DFT results

1. alpha-cristobalite SiO₂ (101) surface carrying 4.9 × 10¹⁴ single silanols/cm², band of the O-H stretch of weakly hydrogen-bonded OH bonded to Si (the higher in wavenumber of 2 such; one mode per cell) at the reacting site after the step Hf-O-H* + AlMe3 → Hf-O-AlMe2* + CH4 (earlier: HfCl4 binds at O-H and loses Cl as HCl, then H2O replaces the grafted group's Cl with OH, releasing HCl (three times)), slab model with a cell area of 1.6 nm²: r²SCAN+rVV10 (remark: not checked against measurements; the product may have lower forms) IR intensity per cell with the field normal to the surface 14 km/mol
2. clean Si(001)-2×1, band of the antisymmetric deformation of GeH3 bonded to Ge (2 modes per cell) at the reacting site after the step GeH4(g) → GeH3* + H* (at neighbouring atoms of two dimers in one row (bare Ge and bare Ge)), 2.4 nm² cell: r²SCAN+rVV10 (remark: not checked against measurements; the product may have lower forms) IR intensity per cell with the field normal to the surface 0.7 km/mol
3. adsorbate-free monoclinic HfO₂(1̄11), band of the Hf-F stretch of F bonded to Hf and Mo (mixed with the symmetric Mo-F stretch of F bonded to Hf and Mo; the highest in wavenumber of 3 such; one mode per cell) at the reacting site after the step MoF6 → MoF5* + F*, slab model with a cell area of 1.3 nm²: rev-vdW-DF2 (remark: not checked against measurements; other bonds also changed, which the equation doesn't show; the product may have lower forms) IR intensity per cell with the field normal to the surface 130 km/mol
4. H/Ge(100)-(2×1) at 1 ML coverage (one H on each dimerized Ge), band of the symmetric Hf-N stretch of N bonded to two C and Hf (mixed with the rock of CH3 bonded to N; symmetric N-C stretch of CH3 bonded to N; one mode per cell) at the reacting site after the step Ge-H* + Hf(NMe2)4 → Ge-Hf(NMe2)3* + HNMe2, slab model with a cell area of 1.3 nm²: PBEsol (remark: not checked against measurements; the product may have lower forms) IR intensity per cell with the field normal to the surface 3.6 km/mol